Calculations on monoclinic ZrO₂ (three-coordinate oxygen site) with DFT-HSE06 yield an on-site force constant of O along the softest direction of 4.7 eV/Å², an intermediate principal value of the onsite force-constant tensor Φ_ii of the oxygen atom of 14.0 eV/Å² and a maximum principal value of the onsite force-constant tensor Φ_ii of the oxygen atom of 24.1 eV/Å².